Calculated properties

Formula & Symmetry & Theory & Result \\
\hline
Ba4Ta2WO12 & R3m, no. 160 & DFT (r2SCAN) & rms displacement along one axis at 0 K (Ba) 0.036 Å; rms displacement along one axis at 0 K (Ta) 0.027 Å; rms displacement along one axis at 0 K (W) 0.028 Å; rms displacement along one axis at 0 K (O) 0.059 Å \\
Ag2Sc2ZrS6 & P-31m, no. 162 & DFT (r2SCAN) & rms displacement along one axis at 0 K (Ag) 0.058 Å; rms displacement along one axis at 0 K (Sc) 0.047 Å; rms displacement along one axis at 0 K (Zr) 0.041 Å; rms displacement along one axis at 0 K (S) 0.051 Å \\